Calculated properties

formula & space group & case & theory & remark & cleavage energy [J/m2] \\
\hline
Bi₅SbSe₂Te₇ & Cm, no. 8 & two-dimensional crystal, 1 ML & HSE06+D3 & - & 0.25 \\
Ge₂SSe & P2₁/c, no. 14 & two-dimensional crystal, 1 ML & DFT (LDA) & doubtful: it relaxed to a cell whose proportions differ from the given one's by over 8% & 0.53 \\
Hf₃Zr₂SSe₉ & Cm, no. 8 & two-dimensional crystal, 1 ML & PET-OMat-S+D3(BJ) (machine-learned potential) & - & 0.42 \\
rhombohedral Bi2Te3 & R-3m & sheet, 2 layers & r2SCAN+D3(BJ) & - & 0.32 \\
In₈Te₂Se₃S₃ & Cm, no. 8 & two-dimensional crystal, layer count 2 & SevenNet-l3i5+D3(BJ) (machine-learned potential) & - & 0.25 \\
WMoSSe₃ & P2₁/m, no. 11 & two-dimensional crystal, layer count 2 & r2SCAN+D3(BJ)-ATM & - & 0.34 \\
Mo₃Re₂S₇Te₃ & Cm, no. 8 & two-dimensional crystal, layer count 2 & r2SCAN+D3(BJ) & - & 0.51 \\
BiSbS3 & C2/m & sheet, 1 layer & rev-vdW-DF2 & - & 0.29 \\